Simulation summary

Crystal  Space group  System  Theory  Result  lab value
hexagonal diamond Si  P63/mmc  +1.5% biaxial strain in the (10-10) plane  r2SCAN  lattice constant c 6.430 Å; density 2.265 g/cm³; mean distance to the nearest neighbour 2.356 Å; shortest distance from Si to its first shell of neighbours 2.356 Å; longest distance from Si to its first shell of neighbours 2.398 Å; strain normal to the (10-10) plane -0.630 %  unstrained Si (cubic, Fd-3m): density 2.328 g/cm³ (300 K); unstrained Si (δ-Si, α-La type, P63/mmc): a = 3.8, c = 6.28 Å (decompressed from β-Si)
ZnHgSn2O6  R3  -  PBEsol  theoretical smallest direct gap 0.401 eV  -
Ba2PtZnN  P4/mmm  -  PBEsol  volume 25 Å³/atom  -
ScPdAuSn  F-43m  -  HSE12s+SOC  density of states within about 0.2 eV of the Fermi level 0.284 states/eV per atom; mean Fermi velocity 7.738 10⁵ m/s  -